DFT results

When Ta3Mn3Ir3Al2Tl in Imm2 (-0.75% isotropic strain within the (001) plane) is calculated with r2SCAN meta-GGA, the volume is 14.5 Å³ per atom.